clean (0001) surface of cobalt, surface Co atom (bonded to 9 Co, and to Si and Cl of the adsorbate; 0.2 Å above the adsorbate-free surface's top heavy atom) beside reacted Si(nPr)Cl3 (split into C3H7ClSi (on Co) and 2 × Cl (on Co)), adsorbate coverage of 1.19 per nm² | RPBE ΔSCF on r2SCAN+rVV10 geometries (remark: its lab check passed, but had no case like this; other products may be lower; about the mean of a spin-split line) | core-level Co 2p3/2 binding-energy shift (relative to the substrate's own line) -0.16 eV
bare CoSi2(111), ending in a Si-Co-Si trilayer, surface Co atom (bonded to H and 7 Si; 0.6 Å below the adsorbate-free surface's top heavy atom) beside reacted SiH2(NEt2)2 (split into C8H21N2Si (on Co and Si) and H (on Co)), coverage 0.91 per nm² | RPBE ΔSCF on r2SCAN+rVV10 geometries (remark: its lab check passed, but had no case like this; other products may be lower) | core-level Co 2p3/2 binding-energy shift (relative to the substrate's own line) 0.01 eV